DFT-r2SCAN run on Ir4P3N5 [P1, #1] (remark: doubtful: two programs disagree under PBEsol) finished: energy of mixing from IrN2 and IrP2 in the P21/c structure = 38.94 meV/atom